DFT results

formula  symmetry  case  theory  result
strontium zinc fluoride (SrZn2F6)  P-31m  uniaxial [1-100] strain of -1%  DFT-r2SCAN  softest optical mode frequency at q = 0 (negative if unstable) 92.44 cm⁻¹; mean clamped-ion dielectric constant 2.183; long-wavelength refractive index n_∞ averaged over polarisation directions 1.477
silver copper thallium sulfide (AgCuTl2S4)  I-42m  (001)-plane biaxial strain: +2.4%  DFT-HSE06  strain energy 5.032 meV/atom; mean in-plane stress (negative in compression) 1.418 GPa